Computed values

Mg4YAg (space group Pmma), (001) surface, 15.3 Å film by hybrid DFT (HSE06) (remark: doubtful: it includes the strain energy of another functional's geometry) -> surface energy 0.98 J/m2
CdSn4Se5 (space group I4/m) by DFT (LDA) (remark: doubtful: it includes the strain energy of another functional's geometry) -> heat of formation -0.41 eV per atom